Computed values

α-cristobalite SiO2(101) with 4.9 single silanols per nm², band of the rock of CH3 bonded to Si (the highest in wavenumber of 3 such; 3 modes per cell) at the reacting site before the step O-SiMe3* + AlMe3 → O-AlMe2* + SiMe4 (earlier: SiMe3(NMe2) binds at O-H and loses NMe2 as HNMe2), 1.6 nm² cell | PBEsol (remark: such values missed their lab check in r2SCAN+rVV10) | harmonic band position averaged over modes with intensities as weights 830 cm^-1